{"formula": "gas-phase reaction MoCpMe(CO)3 + H2 → MoCpH(CO)3 + CH4", "xc": "transition-state theory on ωB97M-V//PBE0-D3(BJ)", "remark": "not checked against measurements; oxidative addition wasn't searched", "lg(k′/s⁻¹) at 200 °C and 100 Pa coreactant partial pressure, pseudo-first-order": -17.5, "lg(k′/s⁻¹) at 300 °C and 100 Pa coreactant partial pressure, pseudo-first-order": -13.6, "lg(k′/s⁻¹) at 400 °C and 100 Pa coreactant partial pressure, pseudo-first-order": -10.9}
{"formula": "gas-phase reaction InEt3 + NH3 → InEt2(NH2) + C2H6", "xc": "transition-state theory on r2SCAN-D4//PBE0-D3(BJ)", "remark": "not checked against measurements; the barrier from the reactants' complex may be much higher", "lg(k′/s⁻¹) at 200 °C and 100 Pa coreactant partial pressure, pseudo-first-order": -2.9, "lg(k′/s⁻¹) at 300 °C and 100 Pa coreactant partial pressure, pseudo-first-order": -1.9, "lg(k′/s⁻¹) at 400 °C and 100 Pa coreactant partial pressure, pseudo-first-order": -1.3}
{"formula": "gas-phase reaction SiH2I2 + HF → SiH2FI + HI", "xc": "transition-state theory on r2SCAN-D4//PBE0-D3(BJ)", "remark": "not checked against measurements; the barrier from the reactants' complex may be much higher", "lg(k′/s⁻¹) at 200 °C and 100 Pa coreactant partial pressure, pseudo-first-order": -6.6, "lg(k′/s⁻¹) at 300 °C and 100 Pa coreactant partial pressure, pseudo-first-order": -4.9, "lg(k′/s⁻¹) at 400 °C and 100 Pa coreactant partial pressure, pseudo-first-order": -3.7}
{"formula": "gas-phase reaction Mo(iPrCp)2H2 + NH3 → Mo(iPrCp)2H(NH2) + H2", "xc": "transition-state theory on r2SCAN-D4//PBE0-D3(BJ)", "remark": "not checked against measurements; the barrier from the reactants' complex may be much higher", "lg(k′/s⁻¹) at 200 °C and 100 Pa coreactant partial pressure, pseudo-first-order": -24.2, "lg(k′/s⁻¹) at 300 °C and 100 Pa coreactant partial pressure, pseudo-first-order": -19.6, "lg(k′/s⁻¹) at 400 °C and 100 Pa coreactant partial pressure, pseudo-first-order": -16.2}
{"formula": "gas-phase reaction B(NEt2)3 + HF → BF(NEt2)2 + HNEt2", "xc": "transition-state theory on r2SCAN-D4//PBE0-D3(BJ)", "remark": "not checked against measurements; the barrier from the reactants' complex may be much higher", "lg(k′/s⁻¹) at 200 °C and 100 Pa coreactant partial pressure, pseudo-first-order": -0.7, "lg(k′/s⁻¹) at 300 °C and 100 Pa coreactant partial pressure, pseudo-first-order": 0.0, "lg(k′/s⁻¹) at 400 °C and 100 Pa coreactant partial pressure, pseudo-first-order": 0.5}
{"formula": "gas-phase reaction MoCpEt(CO)3 + SiH4 → MoCpH(CO)3 + SiH3Et", "xc": "transition-state theory on ωB97M-V//PBE0-D3(BJ)", "remark": "not checked against measurements; oxidative addition wasn't searched", "lg(k′/s⁻¹) at 200 °C and 100 Pa coreactant partial pressure, pseudo-first-order": -28.3, "lg(k′/s⁻¹) at 300 °C and 100 Pa coreactant partial pressure, pseudo-first-order": -22.9, "lg(k′/s⁻¹) at 400 °C and 100 Pa coreactant partial pressure, pseudo-first-order": -19.0}
{"formula": "gas-phase reaction MoOBr3 + NH3 → MoOBr2(NH2) + HBr", "xc": "transition-state theory on CCSD(T)//PBE0-D3(BJ)", "remark": "not checked against measurements; the barrier from the reactants' complex may be much higher", "lg(k′/s⁻¹) at 200 °C and 100 Pa coreactant partial pressure, pseudo-first-order": -3.3, "lg(k′/s⁻¹) at 300 °C and 100 Pa coreactant partial pressure, pseudo-first-order": -2.3, "lg(k′/s⁻¹) at 400 °C and 100 Pa coreactant partial pressure, pseudo-first-order": -1.6}
{"formula": "gas-phase reaction SnI4 + HF → SnFI3 + HI", "xc": "transition-state theory on r2SCAN-D4//PBE0-D3(BJ)", "remark": "not checked against measurements; the barrier from the reactants' complex may be much higher", "lg(k′/s⁻¹) at 200 °C and 100 Pa coreactant partial pressure, pseudo-first-order": -4.2, "lg(k′/s⁻¹) at 300 °C and 100 Pa coreactant partial pressure, pseudo-first-order": -2.9, "lg(k′/s⁻¹) at 400 °C and 100 Pa coreactant partial pressure, pseudo-first-order": -1.9}
{"formula": "gas-phase reaction ZnF2 + H2O → ZnF(OH) + HF", "xc": "transition-state theory on ωB97M(2)//PBE0-D3(BJ)", "remark": "not checked against measurements; the saddle lies below the separated products; the reactants first form a complex; the barrier from the reactants' complex may be much higher", "lg(k′/s⁻¹) at 200 °C and 100 Pa coreactant partial pressure, pseudo-first-order": 4.8, "lg(k′/s⁻¹) at 300 °C and 100 Pa coreactant partial pressure, pseudo-first-order": 4.6, "lg(k′/s⁻¹) at 400 °C and 100 Pa coreactant partial pressure, pseudo-first-order": 4.5}
{"formula": "the gas-phase reaction Te(OMe)2 + NH3 → Te(NH2)(OMe) + MeOH", "xc": "transition-state theory on ωB97M(2)//PBE0-D3(BJ)", "remark": "not checked against measurements; the barrier from the reactants' complex may be much higher", "lg(k′/s⁻¹) at 200 °C and 100 Pa coreactant partial pressure, pseudo-first-order": -6.6, "lg(k′/s⁻¹) at 300 °C and 100 Pa coreactant partial pressure, pseudo-first-order": -5.1, "lg(k′/s⁻¹) at 400 °C and 100 Pa coreactant partial pressure, pseudo-first-order": -3.9}
{"formula": "the gas-phase reaction TeMe2 + NH3 → TeMe(NH2) + CH4", "xc": "transition-state theory on r2SCAN-D4//PBE0-D3(BJ)", "remark": "not checked against measurements; the barrier from the reactants' complex may be much higher", "lg(k′/s⁻¹) at 200 °C and 100 Pa coreactant partial pressure, pseudo-first-order": -25.3, "lg(k′/s⁻¹) at 300 °C and 100 Pa coreactant partial pressure, pseudo-first-order": -20.4, "lg(k′/s⁻¹) at 400 °C and 100 Pa coreactant partial pressure, pseudo-first-order": -16.9}
{"formula": "gas-phase reaction WF5 + SiH4 → WHF4 + SiH3F", "xc": "transition-state theory on r2SCAN-D4//PBE0-D3(BJ)", "remark": "not checked against measurements", "lg(k′/s⁻¹) at 200 °C and 100 Pa coreactant partial pressure, pseudo-first-order": -1.2, "lg(k′/s⁻¹) at 300 °C and 100 Pa coreactant partial pressure, pseudo-first-order": -0.6, "lg(k′/s⁻¹) at 400 °C and 100 Pa coreactant partial pressure, pseudo-first-order": -0.2}